## gaseous SiHClBrI, name: bromochloroiodosilane
ωB97X-D3(BJ) results
Br–Si–I interatomic angle: 110 °
Cl–Si–H interatomic angle: 109 °
Cl–Si–I interatomic angle: 110 °
H–Si–I interatomic angle: 110 °

## Al(111) surface carrying 14.5 adsorbed oxygen atoms per nm², with no termination before adsorption, reaction H2O(g) → O(surface) + H2(g), A = 0.83 nm² per surface cell
RPBE//r2SCAN+rVV10 results
remark: r2SCAN+rVV10 missed its lab check
coverage-averaged reaction energy, 0 → this coverage: -1.90 eV

## a single Pt adatom on Pt(110)
transition-state theory on r2SCAN+rVV10 with PBEsol's prefactor results
remark: this method missed its lab check on barriers; the slab's magnetism may be an artefact
site-to-site jump frequency per path along the second-easiest direction at 25 °C: 5.7e-17 s⁻¹
site-to-site jump frequency per path along the second-easiest direction at 100 °C: 3.2e-11 s⁻¹
site-to-site jump frequency per path along the second-easiest direction at 250 °C: 0.00011 s⁻¹
site-to-site jump frequency per path along the second-easiest direction at 400 °C: 0.49 s⁻¹

## the gas-phase reaction [Ge(NH2)2]2 → 2 Ge(NH2)2
a collision-limit estimate on ωB97M(2)//PBE0-D3(BJ) results
remark: not checked against measurements; at the collision or kT/h limit
upper-limit estimate of log10(k_∞ / s⁻¹) at T = 400 °C: 13.1